Se58As19Si18Sb5 glass / r2SCAN+rVV10 (remark: a learned potential made the glass) / harmonic heat capacity (500 K) 0.339 J/(g K) / harmonic heat capacity (600 K) 0.342 J/(g K)